1. rhombohedral Ba4AuSb2 (R-3m): r²SCAN+rVV10 N(EF) 0.57 per eV per atom
2. orthorhombic RhPtZn6 (Pmm2): DFT (r2SCAN) N(EF) 0.30 per eV per atom
3. tetragonal LaSc4Al5 (P4/mmm): DFT (r2SCAN) N(EF) 0.43 per eV per atom
4. TiTaRhIr (I-4m2): DFT (r2SCAN) N(EF) 0.80 per eV per atom
5. monoclinic LiLaMg11 (C2/m): DFT (r2SCAN) N(EF) 0.38 per eV per atom
6. monoclinic CoTi4Se8 (C2/m): DFT (r2SCAN) N(EF) 0.35 per eV per atom
7. hexagonal Mg3Ru2PtSn3 (P-62m): DFT (r2SCAN) N(EF) 0.42 per eV per atom
8. tetragonal Pt2FeAl (P4/mmm): DFT (r2SCAN) N(EF) 0.34 per eV per atom
9. trigonal Tl3AcOs2O9 (P-3m1): DFT (r2SCAN) N(EF) 0.42 per eV per atom
10. orthorhombic La2Zn2Sn3 (Cmcm): DFT (r2SCAN) N(EF) 0.22 per eV per atom
11. WRh2 (Pnma): DFT (r2SCAN) N(EF) 0.49 per eV per atom
12. CaYAl6 (Pmm2): DFT (r2SCAN) N(EF) 0.40 per eV per atom